First-principles data

a free-standing (111) film of 3 cation layers cut from monoclinic (P21/c) Hf0.5Zr0.5O2, Hf and Zr in alternate planes, in-plane lattice relaxed, with areas as cut, bare by HSE06 on r²SCAN+rVV10 geometries (remark: not checked against measurements; the k-mesh can miss a band edge) → two-surface average ionization energy (IE) 7.92 eV, E<sub>ea</sub> averaged over the two sides 2.40 eV, calculated band gap (counting any surface states) 5.52 eV
slab model of the tetragonal ZrO<sub>2</sub> (110) surface (P42/nmc, free-standing, 6 cation layers), indexed in a 3.6 × 3.6 × 5.2 Å basis, double-sided H<sub>2</sub>O adsorption, 3 per side per 26 Å² cell by r²SCAN+rVV10 (remark: the same calculation in HSE06 missed its lab check; some molecules are loosely bound and turn easily; sensitive to the arrangement of H; the k-mesh can miss a band edge) → IE from the bulk valence band edge (two-face mean) 6.18 eV
isolated slab with 8 metal-atom layers built from bulk P21/c HfO<sub>2</sub> in the (011) orientation, replacement of 3 O by 2 N at an areal density of 1 per 37 Å² on each face by r²SCAN+rVV10 (remark: not checked against measurements; the k-mesh can miss a band edge) → two-surface average ionization energy (IE) 5.29 eV, E<sub>ea</sub> averaged over the two sides 1.75 eV, calculated band gap (counting any surface states) 3.53 eV